First-principles data

We ran r2SCAN meta-GGA on TiTa3C (P21/m, No. 11) and found that its cell volume per atom is 15.3 Å^3/atom.

We ran r2SCAN+DMFT at 600 K with a fixed double counting, paramagnetic on YMnC2 (Cmcm, No. 63) (double counting: fixed, bands: r2scan, kelvin: 600) and found that its DMFT gap in the paramagnetic phase is 0.0 eV, its largest PM-state long-lived site magnetic moment along one axis calculated with DMFT is 1.16 μ_B and its largest equal-time local moment along one axis in DMFT is 2.17 μ_B.

We ran HSE06 hybrid DFT on Th3SbAs3 (P213) and found that its calculated minimum direct band gap is 0.39 eV and its calculated energy gap including spin-orbit interaction is 0.33 eV.

When Sr5Ti3Si16N28 (P-43m, No. 215) is calculated with r2SCAN meta-GGA, the site magnetic moment (max.) is 0.49 μ_B, the J_s is 0.04 T, the magnitude of the spin polarization at the Fermi level is 100 % and the FM stabilisation energy against the most favourable competing order is 15 meV per magnetic atom.

We ran r2SCAN+U on Fe2TcO5 (C2/c, No. 15) and found that its site magnetic moment (max.) is 3.81 μ_B, its J_s is 0.00 T and its FM stabilisation energy against the most favourable competing order is -230 meV per magnetic atom.

When the (100) facet of nickel beryllide (NiBe) (P213, No. 198) (no spin) is calculated with r2SCAN meta-GGA, the work function φ is 4.92 eV.

We ran r2SCAN+rVV10 on Pb2S (P4/nmm, No. 129) and found that its crystallographic density D_x is 8.90 g/cm³, its energy relative to the most stable decomposition products is 16 meV atom⁻¹, its cohesive energy is 3.53 eV/atom and its N(E_F) is 0.20 per eV per atom.

We ran r2SCAN+rVV10 on copper indium diselenide (CuInSe2) (P3m1, No. 156) and found that its net magnetization is 0.00 μB per atom.

When Mn3B (I-4, No. 82) (u: 6.3, double counting: fixed, bands: pbesol, kelvin: 600) is calculated with PBEsol+DMFT at 600 K with U = 6.3 eV and a fixed double counting, the relative DMFT spectral weight of the magnetic ions at the poorer gap edge (taken as 0 for no gap or a gap set by a wide band) is 0.00 %.

We ran r2SCAN+rVV10 on AlZrMoS5 (R-3m, No. 166) and found that its cell volume per atom is 19.8 Å^3/atom.

When the (20-3) ZrTi3CrMn3Fe4 surface (Cm, No. 8) is calculated with r2SCAN meta-GGA, the surface energy γ is 2.31 J m⁻².

When Co2NiIn7 (I4/mmm) is calculated with r2SCAN meta-GGA, the crystallographic density D_x is 8.25 g/cm³, the energy relative to the most stable decomposition products is 30 meV atom⁻¹, the cohesive energy is 3.13 eV/atom and the N(E_F) is 0.34 per eV per atom.